Within DFT (r2SCAN), In1 Mg6 Rh5 in Immm, #71 is found to have a g(EF) of 0.24 per eV per atom.
Within DFT (r2SCAN), recoil-free γ-ray resonance absorption by ruthenium-99 in Ge2 La1 Mn1 Ru1 in I-4m2, #119 is found to have an isomer shift (IS) at the Ru site relative to Ru metal of -0.43 mm/s, a Ru quadrupole coupling constant of -0.11 mm/s, a principal EFG component Vzz at the Ru site of -1.36 ×10²¹ V/m² and a Ru quadrupolar asymmetry parameter ηQ of 0.00.
As1 P2 S3 Th6 in C2/m, #12 was studied in DFT (r2SCAN), where its wavelength at the reflectance minimum equals 450 nm and its R_min at the reflectivity dip equals 14 %.
Within r2SCAN+rVV10, CsLuPo2 in R-3m is found to have a hull distance of 0.0 meV per atom, a cohesive energy of the solid of 3.86 eV atom⁻¹, a crystal density of 7.52 g/cm^3 and an energy of formation including the spin-orbit interaction of -1.192 eV atom⁻¹.
Cr3 Fe1 Mn2 O8 in R-3m, #166 was studied in r2SCAN+U, where its linear pressure coefficient of Eg equals -12.9 meV/GPa, its calculated V(dE_g/dV) equals 2.37 eV, its calculated derivative of the smallest direct gap with respect to ln V equals 2.37 eV, its logarithmic derivative of the magnetic moment with respect to volume equals 0.19 and its bulk modulus (K) equals 183 GPa.
C₄H₆CoO₆ in P2₁/c, #14 was studied in r2SCAN+U+rVV10, where its formation energy equals -0.9 eV atom⁻¹.
Within DFT (r2SCAN), Fe1 Hf2 Nb1 in P4/mmm, #123 is found to have a magnitude of the Nb quadrupole coupling constant of 1.13 MHz, a Nb NQR frequency ν_NQR (highest line) of 0.189 MHz and a principal EFG component Vzz at the Fe site of 0.03 ×10²¹ V/m².
Within r2SCAN+rVV10, C₆H₁₈CoHgN₄S₅Sb₂ in P-1, #2 is found to have an avg. Bader charge (S) of -0.86 e.